Calculated properties

crystal & space group & functional & calculated band-gap energy [eV] \\
\hline
Ba$_4$TeSe$_3$S$_4$ & Cm & HSE06+D3 & 1.75 \\